Formula, Space group, System, Theory, Remark, Hole effective mass (harmonic mean over directions) [m_e]
Zr2HfGeO8, Cm, in the Zr2TiGeO8 lattice, GLLB-SC, doubtful, 5.583
HfZr2SiO8, I-42m, -, PBEsol, -, 1.981